{"compound": "amorphous InGaZnO4 of low density (4.75 g/cm³)", "system": "O atom (bonded to 1 Ga and 2 Zn at 1.76 to 1.97 Å), defect-free, quenched sample 5", "method": "r2SCAN with semicore states", "remark": "such values missed their lab check; a learned potential made the glass; the sign means little, as η is near 1", "¹⁷O QCC (C_Q) [MHz]": 4.69}